First-principles data

compound  system  theory  remark  activation energy in the easiest direction minus the bulk value [eV]  lowest grain-boundary diffusion activation energy relative to bulk, including the segregation energy [eV]
diffusion of sulfur along the Σ3 (111)[11̄0] symmetrical tilt grain boundary in face-centered cubic iridium  -  PBEsol  the same calculation in r2SCAN missed its lab check; the defect probably lies lower away from the boundary  0.04  -0.17
Y diffusion along the coincidence interface of Rh(111) with O-terminated α-quartz SiO2(0001)  matched at 13:4 surface cells, rotated by 13.9°, SiO2 strained by -1.5% and -1.5%  RPBE  the same calculation in r2SCAN missed its lab check; an idealized interface; metastable, as the host can rebuild around the defect; the defect probably lies lower away from the interface  0.47  -4.45